First-principles data

Q: What does RPBE//rev-vdW-DF2 give for the reaction Ru(Me-amd)2(CO)2* → Ru(Me-amd)(CO)2* + Me-amd* on Ru(0001) precovered with 5.0 CH3 per nm² (1.59 nm² cell, Me-amd: N,N'-dimethylacetamidinate) (remark: the clean surface was searched harder than the layer; DFT didn't follow the whole path; it binds differently on the clean surface)?
A: The ΔEa,app (covered − clean), with gas-phase reference states is 3.01 eV.

Task: estimate the optB88-vdW//rev-vdW-DF2 result for the surface reaction Pt(PF₃)* ⟶ Pt* + PF₃* over Si-terminated PtSi (011) (b < a < c) bearing 10.1 Si per nm² of precoverage (1.58 nm² cell) (remark: the same calculation in rev-vdW-DF2 missed its lab check on clean surfaces' barriers; the saddle has no imaginary mode on a rigid slab; it binds differently on the clean surface).
Answer: ΔEa,app (covered − clean), with gas-phase reference states -1.04 eV

Task: estimate the optB88-vdW//rev-vdW-DF2 result for the reaction SiH₃CH₃* → CH₃* + SiH₃* on Si-terminated tetragonal WSi₂(112) precovered with 16.9 F per nm² (1.24 nm² cell) (remark: the same calculation in rev-vdW-DF2 missed its lab check on clean surfaces' barriers; the layer has a lower arrangement that the search missed; the barrier may be too high, as the path starts above the reactants' lowest state; the surface itself rearranges; counts from the reactant's rearranged layer; the top may be too high, as its layer is in a higher form than the reactant's; may include a further rebuilding of the surface; only an estimate, as no saddle converged; it binds differently on the clean surface).
Answer: ΔEa,app (covered − clean), with gas-phase reference states 4.35 eV

Q: What does RPBE//rev-vdW-DF2 give for the reaction Ir(EtCp)(chd)* → Ir(chd)* + (EtCp)* on Ir(211) precovered with 7.7 NH per nm² (1.82 nm² cell, chd: 1,3-cyclohexadiene) (remark: it binds differently on the clean surface)?
A: The ΔEa,app (covered − clean), with gas-phase reference states is 4.28 eV.

Q: What does optB88-vdW//rev-vdW-DF2 give for the reaction Al(CH3)2Cl* → Al(CH3)Cl* + CH3* on Al-terminated RuAl(100) precovered with 2.5 (EtCp) per nm² (1.61 nm² cell) (remark: the same calculation in rev-vdW-DF2 missed its lab check on clean surfaces' barriers; the barrier may be too high, as the path starts above the reactants' lowest state; the saddle has no imaginary mode on a rigid slab; the layer rearranges into a higher form than its reference, and a lower one may exist; the search may have missed a lower arrangement of the layer; the clean surface's cell may differ in width)?
A: The ΔEa,app (covered − clean), with gas-phase reference states is 0.93 eV.

Task: estimate the r2SCAN+rVV10//rev-vdW-DF2 result for SiH₃Cl* dissociation into SiH₂Cl* and H* on the Si-terminated (112) surface of tetragonal MoSi₂ with 16.9 preadsorbed F atoms per nm² (1.24 nm² cell) (remark: the same calculation in rev-vdW-DF2 missed its lab check on clean surfaces' barriers; the layer has a lower arrangement that the search missed; the surface itself rearranges; the layer rearranges into a higher form than its reference, and a lower one may exist; may include a further rebuilding of the surface; it binds differently on the clean surface).
Answer: ΔEa,app (covered − clean), with gas-phase reference states 1.29 eV

Task: estimate the rev-vdW-DF2 result for the reaction chd* → cyclo[CH2CHCHCHCHCH]* + H* on Rh(111) precovered with 1.9 acac per nm² (1.57 nm² cell, acac: acetylacetonate, chd: 1,3-cyclohexadiene) (remark: this method missed its lab check on clean surfaces' barriers; the clean surface's cell may differ in width; the clean surface's value is doubtful).
Answer: ΔEa,app (covered − clean), with gas-phase reference states 0.22 eV

Task: estimate the RPBE//rev-vdW-DF2 result for the reaction Mo(PhEt)2* → Mo(PhEt)* + PhEt* on Mo(110) precovered with 1.1 PhEt per nm² (1.75 nm² cell, PhEt: ethylbenzene) (remark: the clean surface's value is doubtful; only an estimate, as no saddle converged).
Answer: ΔEa,app (covered − clean), with gas-phase reference states 0.81 eV

Task: estimate the optB88-vdW//rev-vdW-DF2 result for the reaction Ta(Cp)* → Ta* + (Cp)* on Si-terminated TaSi2(10-12) precovered with 15.7 Si per nm² (1.53 nm² cell) (remark: the same calculation in rev-vdW-DF2 missed its lab check on clean surfaces' barriers; the layer has a lower arrangement that the search missed; the layer is metastable; DFT didn't follow the whole path; the clean surface's value is doubtful).
Answer: ΔEa,app (covered − clean), with gas-phase reference states 0.91 eV

Q: What does rev-vdW-DF2 give for the reaction Ni(iPr-dad)2* → Ni(iPr-dad)* + iPr-dad* on Ni/Si-terminated NiSi(111) precovered with 2.6 Si per nm² (1.54 nm² cell, iPr-dad: 1,4-diisopropyl-1,4-diazabutadiene) (remark: this method missed its lab check on clean surfaces' barriers; the saddle has no imaginary mode on a rigid slab; the surface itself rearranges; the clean surface's value is doubtful; DFT didn't follow the whole path; it binds differently on the clean surface)?
A: The ΔEa,app (covered − clean), with gas-phase reference states is 0.26 eV.

Q: What does RPBE//rev-vdW-DF2 give for the elementary step Al(C₂H₅)₃* → Al(C₂H₅)₂* + C₂H₅* on θ-CuAl₂(001) (Al termination) precovered with 1.1 hexafluoroacetylacetonate (hfac) per nm² (1.83 nm² cell, hfac: hexafluoroacetylacetonate) (remark: the surface itself rearranges; the clean surface's cell may differ in width)?
A: The ΔEa,app (covered − clean), with gas-phase reference states is 0.30 eV.

Q: What does optB88-vdW//rev-vdW-DF2 give for the reaction Ni(dmap)2* → Ni(dmap)* + dmap* on Al/Ni-terminated NiAl(110) precovered with 4.9 C2H5 per nm² (1.64 nm² cell, dmap: 1-dimethylamino-2-propoxide) (remark: the same calculation in rev-vdW-DF2 missed its lab check on clean surfaces' barriers; the layer rearranges into a higher form than its reference, and a lower one may exist; the clean surface was searched harder than the layer; the saddle is mainly another motion than the bond's breaking; it binds differently on the clean surface; DFT didn't follow the whole path; the clean surface's value is doubtful)?
A: The ΔEa,app (covered − clean), with gas-phase reference states is 1.33 eV.

Task: estimate the optB88-vdW//rev-vdW-DF2 result for CH₂CHCHN(CH₂)CH₂* dissociation to CH₂NCH₂* and CH₂CHCH* on the Si-terminated NiSi₂(111) surface at a precoverage of 7.8 O nm⁻² (1.15 nm² cell) (remark: the same calculation in rev-vdW-DF2 missed its lab check on clean surfaces' barriers; the layer has a lower arrangement that the search missed; the surface itself rearranges; counts from the reactant's rearranged layer; the search may have missed a lower arrangement of the layer; may include a further rebuilding of the surface).
Answer: ΔEa,app (covered − clean), with gas-phase reference states 0.43 eV

Q: What does rev-vdW-DF2 give for surface reaction SiH₃N(CH₃)₂* → N(CH₃)₂* + SiH₃* over Si-terminated C54-phase TiSi₂(111) pre-covered by 8.8 Si atoms per square nanometre (1.36 nm² cell) (remark: this method missed its lab check on clean surfaces' barriers; it binds differently on the clean surface; the clean surface's value is doubtful)?
A: The ΔEa,app (covered − clean), with gas-phase reference states is 0.39 eV.

Q: What does r2SCAN+rVV10//rev-vdW-DF2 give for the reaction Co(tmeda)Cl2* → Co(CH3N(CH2)CH2CH2N(CH3)CH3)Cl2* + H* on Co/Si-terminated CoSi(100) precovered with 2.6 N(CH3)2 per nm² (1.56 nm² cell, tmeda: tetramethylethylenediamine) (remark: the same calculation in rev-vdW-DF2 missed its lab check on clean surfaces' barriers; the barrier may be far too high, as the path may not begin at the reactant's lowest pose; the clean surface was searched harder than the layer; the slab's lower magnetic state isn't used; it binds differently on the clean surface)?
A: The ΔEa,app (covered − clean), with gas-phase reference states is 1.66 eV.